We ran DFT (r2SCAN) on F on O's site next to interstitial F in monoclinic HfO2 (P21/c) (charge 0, on the O site with 3 Hf at 2.04 to 2.14 Å) (remark: such values missed their lab check) and found that its initial-state ΔBE(O 1s) vs. defect-free crystal (single atom at r = 2.5 Å from defect center) is 0.21 eV, its initial-state ΔBE(O 1s) vs. defect-free crystal (single atom at r = 2.7 Å from defect center) is -0.20 eV, its initial-state O 1s BE shift vs. pristine bulk (one atom at 2.8 Å from the defect center, lower-valued of 2 distinct environments there) is 0.00 eV, its initial-state O 1s core-level shift (CLS, binding-energy scale) from pristine bulk for one atom in the shell 2.8 Å from the defect center, higher in value of the shell's 2 site classes is 0.19 eV, its initial-state ΔBE(O 1s) vs. defect-free crystal (single atom at r = 2.9 Å from defect center) is -0.06 eV and its initial-state ΔBE(O 1s) vs. defect-free crystal (single atom at r = 3.1 Å from defect center) is -0.11 eV.
We ran r2SCAN+rVV10 on Mg-substituted polar orthorhombic ZrO$_2$ with Mg on 6.25% of cation sites and 3.12% of the O sites vacant to compensate it (film orientation (111), biaxial strain 0%, alloy model: one Zr$_{30}$Mg$_2$O$_{62}$ SQS, domain state: single, tensor axes: 1 = long axis, 3 = P direction from the fluorite reference) and found that its frozen-ion piezoelectric stress coefficient e33 is 0.53 C/m2, its piezoelectric tensor component e33, internal-displacement contribution is -0.93 C/m2 and its clamped-ion elastic constant C33 is 431 GPa.